Calculated properties

crystal; space group; method; formation energy from the elements [eV/atom]
Ni4CuAl5; #123; MACE-MPA-0 (machine-learned potential); -0.6
Au4Mg2SiGeS6Se2; #8; HSE; -0.5